{"formula": "HgIn₂As₂Br₂", "sg": "C2", "xc": "MACE-MPA-0 (machine-learned potential)", "remark": "doubtful: it relaxed to a cell whose proportions differ from the given one's by over 8%", "lowest zone-centre optic mode frequency (negative when imaginary) [1/cm]": 36.35}
{"formula": "AgO₄I", "sg": "I4̄2m", "case": "+2% (001) biaxial strain", "xc": "vdW-DF", "lowest zone-centre optic mode frequency (negative when imaginary) [1/cm]": 67.45}